First-principles data

When Ge_Hf near the a-HfO<sub>2</sub>/a-SiO<sub>2</sub> interface (0.1 Å deep in the a-HfO<sub>2</sub> layer measured from interface 2, bonded to 7 O) is calculated with TASK (remark: one site in one model; includes a wider rearrangement of the stack; involves a charge at which the stack's own anions bond to each other; not converged with the cell's size; the same calculation in HSE06 missed its lab check), the effective correlation energy U (charge +1) is -1.42 eV. We ran TASK on the H interstitial near the interfaces of a HfO<sub>2</sub>/SiO<sub>2</sub>/Si(001) gate stack (in amorphous SiO<sub>2</sub>, 1.3 Å from interface 1 (SiO<sub>2</sub> on the top Si(001) surface), bonded to 1 Si for q = +1 and 1 Si for q = -1) (remark: one site in one model; its rebonding leaves an atom further out short of a bond; not converged with the cell's size; the same calculation in HSE06 missed its lab check) and found that its effective correlation energy U (charge 0) is -0.25 eV. We ran hybrid DFT (HSE06) on substitutional O on an As site near the Al<sub>2</sub>O<sub>3</sub>/In<sub>0.5</sub>Ga<sub>0.5</sub>As(001) interface with As-terminated In<sub>0.5</sub>Ga<sub>0.5</sub>As (interface 1 (Al<sub>2</sub>O<sub>3</sub> on the upper As-terminated (001) face of In<sub>0.5</sub>Ga<sub>0.5</sub>As), 7.3 Å into In<sub>0.5</sub>Ga<sub>0.5</sub>As, bonded to 2 Ga + 2 In) (remark: one site in one model; this method missed its lab check) and found that its effective correlation energy U (charge 0) is -0.46 eV. When N on O's site near the interface of amorphous HfO2 on amorphous InGaZn4O7 (0.8 Å into the amorphous InGaZn4O7 from interface 2, at a site bonded to 1 Hf + 1 In + 2 Zn) is calculated with TASK (remark: one site in one model; includes a wider rearrangement of the stack; the same calculation in HSE06 missed its lab check), the effective correlation energy U (charge 0) is -0.17 eV. We ran hybrid DFT (HSE06) on substitutional N on the O site in amorphous In-Zn-O (In:Zn = 1:2) (site mean) (remark: a learned potential made the glass; not checked against measurements, and a related check on crystals missed; a single hole may be bound too weakly) and found that its effective correlation energy U is -0.19 eV. When near-interface V_Ga, fully strained (pseudomorphic) Al<sub>0.25</sub>Ga<sub>0.75</sub>N on GaN(0001) (1.0 Å into Al<sub>0.25</sub>Ga<sub>0.75</sub>N from interface 2, N-face GaN (000-1) / Al<sub>0.25</sub>Ga<sub>0.75</sub>N, 4-fold N coordination) is calculated with HISS (remark: one site in one model; the defect moves or rebonds away from this site; not converged with the cell's size; a broken-symmetry spin state; the same calculation in HSE06 missed its lab check), the effective correlation energy U (charge +2) is -1.03 eV. When interstitial Si near the interface of Si4O5N2 on Si(001) (1.6 Å into the Si from interface 1, bonded to 5 Si at charge +2, bonded to 4 Si at charge -1) is calculated with hybrid DFT (HSE06) (remark: one site in one model; the defect moves or rebonds away from this site; this method missed its lab check), the effective correlation energy U (charge 0) is 1.09 eV. We ran DFT (r2SCAN) on interstitial H near the interface of SiO2 on relaxed Si0.25Ge0.75(001) (host a-SiO<sub>2</sub>, depth from interface 2: 1.2 Å, bonded neighbors: 1 Ge at q = +1, 1 Si at q = -1) (remark: one site in one model; its rebonding leaves an atom further out short of a bond; its depth differs with its charge; the same calculation in HSE06 missed its lab check) and found that its effective correlation energy U (charge 0) is -0.05 eV. We ran DFT (r2SCAN) on the Ga_Si defect near the interface of Si<sub>3</sub>N<sub>4</sub> with the polar faces of Al<sub>0.25</sub>Ga<sub>0.75</sub>N (2.8 Å into the amorphous Si3N4 from interface 2, the N face, (000-1), of Al0.25Ga0.75N against Si3N4, at a site bonded to 4 N) (remark: one site in one model; not converged with the cell's size; the same calculation in HSE06 missed its lab check) and found that its effective correlation energy U (charge -1) is 3.29 eV and its effective correlation energy U (charge -2) is -0.77 eV. We ran hybrid DFT (HSE06) on H interstitial adjacent to the Ga-terminated GaAs(001)/HfO<sub>2</sub> interface (0.1 Å into the GaAs from interface 2, the lower cation-terminated (001) face of GaAs against HfO2, bonded to 1 O at charge +1, bonded to 1 Ga + 1 Hf at charge -1) (remark: one site in one model; the H stays a proton, with its electrons on the stack's own atoms; this method missed its lab check) and found that its effective correlation energy U (charge 0) is -0.28 eV. We ran DFT (r2SCAN) on H interstitial near the SiO<sub>2</sub>–Si(110) interface (host a-SiO<sub>2</sub>, depth from interface 2: 3.0 Å, bonded neighbors: 1 O at q = +1, 1 Si at q = -1) (remark: one site in one model; its rebonding leaves an atom further out short of a bond; the H stays a proton, with its electrons on the stack's own atoms; its depth differs with its charge; the same calculation in HSE06 missed its lab check) and found that its effective correlation energy U (charge 0) is -0.23 eV. When a P vacancy near the interface of Al2O3 on In-terminated InP(001) (4.9 Å into the InP from interface 2, the lower cation-terminated (001) face of InP against Al2O3, at a site bonded to 4 In) is calculated with hybrid DFT (HSE06) (remark: one site in one model; this method missed its lab check), the effective correlation energy U (charge +2) is -0.36 eV, the effective correlation energy U (charge +1) is 1.02 eV and the effective correlation energy U (charge 0) is -0.18 eV. We ran DFT (r2SCAN) on missing O atom near the interface of amorphous La<sub>2</sub>O<sub>3</sub> with amorphous HfO<sub>2</sub> (2.3 Å deep in the a-La<sub>2</sub>O<sub>3</sub> layer measured from interface 1, bonded to 4 La) (remark: one site in one model; a lower electronic state wasn't relaxed; not converged with the cell's size; the same calculation in HSE06 missed its lab check) and found that its effective correlation energy U (charge -1) is 0.47 eV. We ran TASK on a near-interface oxygen interstitial in SiO<sub>2</sub>/4H-SiC(1-100) (within amorphous SiO<sub>2</sub>, 0.1 Å off interface 2, attached to 3 Si in charge state q = +2, to 2 Si in charge state q = -2) (remark: one site in one model; includes a wider rearrangement of the stack; its rebonding leaves an atom further out short of a bond; the defect moves or rebonds away from this site; the same calculation in HSE06 missed its lab check) and found that its effective correlation energy U (charge 0) is 1.54 eV. When an interstitial H atom near the interface of Al<sub>0.5</sub>Ga<sub>0.5</sub>N strained in-plane to GaN(0001) (2.6 Å into the Al0.5Ga0.5N from interface 2, the N face, (000-1), of GaN against Al0.5Ga0.5N, bonded to 1 Ga + 1 N at charge +1, bonded to 1 Al + 2 Ga at charge -1) is calculated with DFT (r2SCAN) (remark: one site in one model; the same calculation in HSE06 missed its lab check), the effective correlation energy U (charge 0) is -1.62 eV. When an O vacancy near the interface of SiO2 on Si3N4 (model 2) (0.6 Å into the amorphous SiO2 from interface 1, at a site bonded to 2 Si) is calculated with hybrid DFT (HSE06) (remark: one site in one model; this method missed its lab check), the effective correlation energy U (charge +1) is -0.19 eV, the effective correlation energy U (charge 0) is 2.77 eV and the effective correlation energy U (charge -1) is 1.24 eV.